According to HSE06 ΔSCF on r2SCAN+rVV10 geometries, a surface Si atom (bonded to 3 O, and to F of the adsorbate; 1.1 Å below the adsorbate-free surface's top heavy atom) beside reacted F2 (split into FHO (with OH from the slab, with no bond to the surface) and F (on Si)) on (0001) face of low quartz (α-SiO2), terminated by geminal silanols at 9.7 per nm² (adsorbate coverage of 0.70 per nm²) (remark: its lab check passed, but had no case like this; other products may be lower) has a core-level Si 2p3/2 binding energy (from the vacuum level of the adsorbate-free surface, calibrated to one measured line) of 109.23 eV and a core-level Si 2p3/2 binding-energy shift (relative to the substrate's own line) of 0.50 eV.
According to r2SCAN ΔSCF, a hydroxyl's O at interstitial H (charge +1) in amorphous InGaZnO4 (remark: a learned potential made the glass; without the cell's charged background, about 0.2 eV higher per unit of positive charge; some sites aren't minima in HSE06; some sites include a lasting rearrangement of the glass) has a core-level O 1s binding-energy shift (relative to its element's mean in the defect-free film, mean over 61 sites) of 1.43 eV, a core-level O 1s binding-energy shift (relative to its element's mean in the defect-free film, lowest of 61 sites) of 0.58 eV, a core-level O 1s binding-energy shift (relative to its element's mean in the defect-free film, highest of 61 sites) of 2.35 eV, a core-level O 1s binding-energy shift (relative to its element's mean in the defect-free film, mean over the 4 sites where it's bonded to 1 Ga and 1 Zn) of 1.44 eV, a core-level O 1s binding-energy shift (relative to its element's mean in the defect-free film, mean over the 7 sites where it's bonded to 1 Ga and 2 Zn) of 1.52 eV and a core-level O 1s binding-energy shift (relative to its element's mean in the defect-free film, mean over the 6 sites where it's bonded to 2 In and 1 Ga) of 1.72 eV.
According to HSE06, interstitial O in α-Al2O3 (R-3c) (charge -1, spin 1/2, about C2 symmetry, nucleus: O with 4 Al at 1.82 to 1.99 Å, 2.16 Å from the atom with the most spin, mean of 2 alike) (remark: this charge is never the stable one) has a principal ¹⁷O hyperfine value (smallest in size) of -20.7 MHz, a principal ¹⁷O hyperfine value (middle in size) of -20.7 MHz, a principal ¹⁷O hyperfine value (largest in size) of -41.6 MHz and a core-polarization part of the isotropic ¹⁷O hyperfine coupling of 5.17 MHz.
At the transition-state theory on r2SCAN+rVV10 level, HfCl4 adsorbed on a full inhibitor layer of dichlorodimethylsilane (bound by SiMe2Cl2 → SiC2H6* + 2 Cl*; 2.0 per nm²) on bare W(110) (1.48 nm² cell) (remark: not checked against measurements; the inhibitors move aside, over an unknown barrier; with estimated vibrations) shows a Arrhenius activation energy of molecular desorption (250 °C) of 1.09 eV, a log10 of the prefactor of molecular desorption in s⁻¹ (250 °C) of 18.3, a log10 of the rate constant of molecular desorption in s⁻¹ (150 °C) of 5.3, a log10 of the rate constant of molecular desorption in s⁻¹ (250 °C) of 7.8 and a log10 of the rate constant of molecular desorption in s⁻¹ (350 °C) of 9.5.
At the rev-vdW-DF2//r2SCAN+rVV10 level, the reaction PH3 → PH2* + H* (opening one of the surface's Si-Si bonds) on H/Si(110) (1 H on each first-layer Si) (1.25 nm² surface unit cell) (remark: not checked against measurements) shows a reaction energy (from the separated reactants to the adsorbed products) of 0.23 eV.
At the optB88-vdW//rev-vdW-DF2 level, the reaction Ru(Me-amd)2(CO)* → Ru(Me-amd)2* + CO* on Ru(10-15) (Me-amd: N,N'-dimethylacetamidinate) (remark: the same calculation in rev-vdW-DF2 missed its lab check; an earlier saddle may be higher) shows an activation barrier from the adsorbed reactant of 0.00 eV.
According to optB88-vdW//rev-vdW-DF2, the reaction Mo(CH3C(CH2)(CH3)N)((CH3)3CN)Cl2* → Mo((CH3)3CN)Cl2* + CH3C(CH2)(CH3)N* on Mo(110) (remark: this method puts whole depositions too far uphill; a bond is so stretched that an adsorbate may be little more than its pieces) has a reaction energy (each species adsorbed separately) of -0.04 eV.
At the B3LYP-D4/C-PCM level, the aqueous oxidation of the Ge-Si bond of GeH(GeH3)2-SiH3 (a cluster model of SiGe) by HO2⁻ (3 further explicit waters, etchant at 1 mol/L, multistep oxidation) (remark: this method missed its lab check; ωB97M-V's barriers for Ge and SiGe are far above those from measured etch rates) shows a Gibbs energy rise at 25 °C (between the two points that set ωB97M-V's barrier) of 49.7 kJ/mol.